Calculated properties

CdPbAs2 (P-4m2, no. 115) was studied in vdW-DF2, where its density of states within about 0.2 eV of the Fermi level equals 0.272 states/eV per atom, its mean Fermi velocity equals 3.753 10⁵ m/s, its shear modulus (Hill average) equals 13.01 GPa, its Young's modulus (Hill average) equals 34.52 GPa, its elastic constant C11 equals 52.35 GPa and its elastic constant C12 equals 20.35 GPa.
Within PBEsol+SOC, TiHf2V (F-43m, no. 216) is found to have a density of states within about 0.2 eV of the Fermi level of 1.726 states/eV per atom, a largest spin moment on one atom of 1.631 μB and a largest orbital moment on one atom, in size of 0.063 μB.
PtMoTe4 (P-6m2, no. 187) was studied in rVV10, where its density of states within about 0.2 eV of the Fermi level equals 0.489 states/eV per atom.
LaCu2Zn2B (P4/mmm, no. 123) was studied in HSE06, where its density of states within about 0.2 eV of the Fermi level equals 0.499 states/eV per atom.
TiVGe2Si2 (F222, no. 22) (in the TiNbGe2Si2 lattice) was studied in r2SCAN+SOC, where its density of states within about 0.2 eV of the Fermi level equals 0.378 states/eV per atom.
TiMo2Ru (F-43m, no. 216) (at p = 9 GPa) was studied in HSE06 (remark: doubtful), where its density of states within about 0.2 eV of the Fermi level equals 0.281 states/eV per atom.
LaNiIn2Si (Imm2, no. 44) was studied in HSE06, where its density of states within about 0.2 eV of the Fermi level equals 0.205 states/eV per atom.
Within r²SCAN, Ba3MgO (Pm-3m, no. 221) is found to have a density of states within about 0.2 eV of the Fermi level of 0.899 states/eV per atom, a Drude plasma energy (mean over directions) of 3.165 eV and a resistivity times mean free path, ρλ (mean over directions) of 21.26 10⁻¹⁶ Ω m².
CdZr2N (R-3m, no. 166) (in the MgZr2N lattice) was studied in LAK, where its density of states within about 0.2 eV of the Fermi level equals 0.519 states/eV per atom and its mean Fermi velocity equals 4.102 10⁵ m/s.
Within PBEsol+D3(BJ), Be (P63/mmc) (+1.8% shear strain between [0001] and [11-20]) is found to have a density of states within about 0.2 eV of the Fermi level of 0.068 states/eV per atom, a Drude plasma energy (mean over directions) of 5.801 eV, a resistivity times mean free path, ρλ (mean over directions) of 18.68 10⁻¹⁶ Ω m², an energy relative to the unstrained cell of 1.427 meV/atom and a shear stress of 3.369 GPa.
Within PBEsol, Sc2TeS (R3m) (+1% biaxial strain in the (11-20) plane) (remark: doubtful: the average over energy may be far from the value at the Fermi level itself, and can even change the other way) is found to have a density of states within about 0.2 eV of the Fermi level of 0.217 states/eV per atom.
BaZn2AgGe (I4mm, no. 107) (in the BaMg2AgGe lattice) was studied in MS2, where its density of states within about 0.2 eV of the Fermi level equals 0.429 states/eV per atom.
Within optB88-vdW, CuInBi (P63mc) is found to have a density of states within about 0.2 eV of the Fermi level of 0.508 states/eV per atom.
Within r²SCAN, ordered Sr0.5Ca0.5Ir2Ge2 (Cmmm, no. 65) (biaxially strained by +0.5% in the (001) plane) is found to have a density of states within about 0.2 eV of the Fermi level of 0.251 states/eV per atom, an energy relative to the unstrained cell of 0.718 meV/atom and a mean in-plane stress, positive in tension of 1.235 GPa.
NiCuSb2 (P-3m1) (+2% biaxial strain in the (11-20) plane) was studied in PBEsol, where its density of states within about 0.2 eV of the Fermi level equals 0.388 states/eV per atom, its mean Fermi velocity equals 7.219 10⁵ m/s, its energy relative to the unstrained cell equals 7.043 meV/atom and its mean in-plane stress, positive in tension equals 2.979 GPa.
TiNbCo6 (P4/mmm, no. 123) was studied in r²SCAN (remark: doubtful), where its density of states within about 0.2 eV of the Fermi level equals 0.740 states/eV per atom, its spin polarisation near the Fermi level equals -59.67 % and its largest spin moment on one atom equals 1.606 μB.
SrAu2Zn (R-3m, no. 166) (in the SrRh2Zn lattice) was studied in r2SCAN+D3(BJ)-ATM, where its density of states within about 0.2 eV of the Fermi level equals 0.369 states/eV per atom and its mean Fermi velocity equals 8.249 10⁵ m/s.
Within rVV10, TiSnS2Se2 (Pm) (at 2 GPa) is found to have a density of states within about 0.2 eV of the Fermi level of 0.283 states/eV per atom.
Nb5W3 (P4/mmm) was studied in r²SCAN, where its density of states within about 0.2 eV of the Fermi level equals 0.868 states/eV per atom.
L12 TiIr3 (Pm-3m) (+2% biaxial strain in the (111) plane) was studied in MS2, where its density of states within about 0.2 eV of the Fermi level equals 0.688 states/eV per atom, its mean Fermi velocity equals 4.636 10⁵ m/s, its energy relative to the unstrained cell equals 25.70 meV/atom and its mean in-plane stress, positive in tension equals 13.73 GPa.
Within LDA (VWN), La2CCl (R-3m) is found to have a density of states within about 0.2 eV of the Fermi level of 0.422 states/eV per atom and a mean Fermi velocity of 4.582 10⁵ m/s.
Within PBEsol, SrCoAl6 (P4/mmm, no. 123) is found to have a density of states within about 0.2 eV of the Fermi level of 0.411 states/eV per atom, a shear modulus (Hill average) of 49.60 GPa, a Young's modulus (Hill average) of 122.8 GPa, an elastic constant C11 of 141.2 GPa, an elastic constant C12 of 40.39 GPa and an elastic constant C13 of 50.33 GPa.
Be5Zr (P6/mmm, no. 191) was studied in MS2, where its density of states within about 0.2 eV of the Fermi level equals 0.271 states/eV per atom.
Within HSE06, Ti2Cu2C (R-3m, no. 166) is found to have a density of states within about 0.2 eV of the Fermi level of 0.418 states/eV per atom.